- tetragonal Si2(CN2)N2 (P42/m, No. 84): r²SCAN volumetric mass density 1.60 g/cm^3, energy relative to competing phases 163 meV atom⁻¹, cohesive energy Ec 5.85 eV per atom